Fe3N2 (I4/mmm) / PBEsol / volume per atom: 8.8 Å^3/atom
K2PbCl4 (C2/m) / PBEsol / volume per atom: 30.5 Å^3/atom